Simulation summary

Compound	Symmetry	System	Theory	Result	observed
K3TaSe6	P1	no spin	r²SCAN	density 3.93 g/cm³; cohesive energy 3.59 eV/atom	-
Ga2 Na1 Se4 Tl1	I422, No. 97	-	r²SCAN+rVV10	density 5.82 g/cm³; energy above competing phases 9 meV/atom; cohesive energy 3.37 eV/atom	-
Mn3 O6 Re1	P2_1/c, No. 14	-	r²SCAN+U	density 6.73 g/cm³; energy above competing phases 27 meV/atom	-
CuGaS2	Cm	-	r²SCAN	density 4.40 g/cm³; energy above competing phases 27 meV/atom; cohesive energy 3.85 eV/atom	CuGaS2 (chalcopyrite, I-42d): density 4.35 g/cm³
As1 U2	Pnma, No. 62	-	r²SCAN	density 14.43 g/cm³; energy above competing phases 299 meV/atom; cohesive energy 5.10 eV/atom; states at Fermi level 1.26 per eV per atom	-
TlBa2PaO6	P21/c	-	r²SCAN	density 8.04 g/cm³; cohesive energy 5.83 eV/atom	-
Ca1 O4 Sb2	R-3m, No. 166	-	r²SCAN+rVV10	density 4.84 g/cm³; energy above competing phases 185 meV/atom; cohesive energy 4.64 eV/atom	-
Cd1 F3 Na1	R3c, No. 161	-	r²SCAN	density 4.50 g/cm³; energy above competing phases 20 meV/atom; cohesive energy 3.61 eV/atom	-